Simulation summary

Task: estimate the harmonic transition-state theory on rev-vdW-DF2 result for the reaction Al(acac)I2* → Al(acac)I* + I* on Al/Cu-terminated η2-CuAl(001) (axes b < c < a) (acac: acetylacetonate) (remark: this method missed its lab check on barriers).
Answer: log10(kf/s⁻¹) at 200 °C 11.7, log10(kf/s⁻¹) at 300 °C 11.8, log10(kf/s⁻¹) at 400 °C 11.9, log10 of the reverse rate constant in s⁻¹ at 300 °C, per site at unit coverages 6.0 and base-10 logarithm of the reactive sticking coefficient at 300 °C 0.0